Calculated properties

When gaseous MoCl2(CO)⁺ (quartet, cation of: carbonyldichloromolybdenum) is calculated with r2SCAN-D4//ωB97X-D3(BJ) (remark: the doublet is spin-contaminated, so the true gap may differ much), the electronic energy of the doublet relative to the quartet is 0.26 eV.
We ran ωB97M-V//ωB97X-D3(BJ) on gaseous FeI2(CO)2⁻ (quartet, anion of: dicarbonyldiiodoiron) and found that its electronic energy of the doublet relative to the quartet is 0.51 eV.
When gaseous Fe(C6H6)⁻ (quartet, anion of: (benzene)iron) is calculated with r2SCAN-D4//ωB97X-D3(BJ) (remark: the doublet is spin-contaminated, so the true gap may differ much; a ground state's spin is unsure), the electronic energy of the doublet relative to the quartet is 0.36 eV.
When gaseous MoCl2(PMe3)2⁺ (quartet, cation of: dichlorobis(trimethylphosphine)molybdenum) is calculated with ωB97M-V//ωB97X-D3(BJ) (remark: a ground state's spin is unsure), the electronic energy of the doublet relative to the quartet is 0.02 eV.
When gaseous NiOF (name: fluorooxonickel) is calculated with B2GP-PLYP-D3(BJ)//ωB97X-D3(BJ) (remark: the doublet is spin-contaminated, so the true gap may differ much), the electronic energy of the doublet relative to the quartet is 1.00 eV.
When gaseous FeH2(CO)4⁺ (quartet, rearranged, cation of: tetracarbonyldihydridoiron) is calculated with r2SCAN-D4//ωB97X-D3(BJ) (remark: a ground state's spin is unsure), the electronic energy of the doublet relative to the quartet is -0.39 eV.
When gaseous Ru(C6H6)⁻ (quartet, anion of: (benzene)ruthenium) is calculated with B2GP-PLYP-D3(BJ)//ωB97X-D3(BJ) (remark: the doublet is spin-contaminated, so the true gap may differ much), the electronic energy of the doublet relative to the quartet is 0.40 eV.
When gaseous Nb(NMe2)⁺ (quartet, cation of: (dimethylamido)niobium) is calculated with ωB97M-V//ωB97X-D3(BJ) (remark: the doublet is spin-contaminated, so the true gap may differ much), the electronic energy of the doublet relative to the quartet is 0.55 eV.